Computed values

- orthorhombic Pa$_{2}$S$_{3}$ (protactinium sulfide) (space group Pnma): r²SCAN g(E$_{F}$) 0.52 per eV per atom
- hexagonal Sc$_{2}$Sn intermetallic (space group P6$_{3}$/mmc): r²SCAN g(E$_{F}$) 0.46 per eV per atom